Q: What does DFT-LDA give for Al2PSb (P-4m2, tetragonal)?
A: The formation energy from the elements is -0.35 eV atom⁻¹.

Q: What does PET-OMAD-S+D3(BJ) (machine-learned potential) give for GaIn2AsSb2 (Imm2, orthorhombic)?
A: The formation energy from the elements is -0.04 eV atom⁻¹.

Experiment gives MgGeO3 (phase not stated) a formation enthalpy of -1208.3 kJ/mol, or -2.5046 eV/atom (298 K).
Q: What does DFT-LDA give for MgGeO3 (magnesium metagermanate) (Cm, monoclinic) (remark: doubtful: it includes the strain energy of another functional's geometry)?
A: The formation energy from the elements is -2.23 eV atom⁻¹.

Task: estimate the DFT (PBE) result for Sn2Ge3C3 (P3m1).
Answer: formation energy from the elements 0.68 eV atom⁻¹

Task: estimate the DFT (PBE) result for Sr2SmCrTe5 (Cmc21).
Answer: formation energy from the elements -1.36 eV atom⁻¹

Q: What does MACE-MPA-0 (machine-learned potential) give for AsGaSe2Te (R3m) (remark: doubtful: it includes the strain energy of another functional's geometry)?
A: The formation energy from the elements is -0.18 eV atom⁻¹.

Q: What does SevenNet-0+D3(BJ) (machine-learned potential) give for Cs2CdSe2O6 (R-3m, rhombohedral)?
A: The formation energy from the elements is -1.37 eV atom⁻¹.

Task: estimate the r2SCAN meta-GGA result for AuBiIn (F-43m, cubic) (remark: doubtful: it includes the strain energy of another functional's geometry).
Answer: formation energy from the elements -0.07 eV atom⁻¹

Q: What does r2SCAN meta-GGA give for Tl4PbTe3 (I4/mcm, tetragonal)?
A: The formation energy from the elements is -0.41 eV atom⁻¹.

Task: estimate the rVV10 result for Ge2SbInTe5 (P3m1, trigonal) (P3m1 configuration, 30% heteroatomic pairs).
Answer: formation energy from the elements -0.15 eV atom⁻¹

Task: estimate the DFT (PBEsol) result for Pb6S5Se (C2/m, monoclinic).
Answer: formation energy from the elements -0.55 eV atom⁻¹

Task: estimate the MACE-MPA-0 (machine-learned potential) result for NiAu2Sn (F-43m, cubic).
Answer: formation energy from the elements 0.01 eV atom⁻¹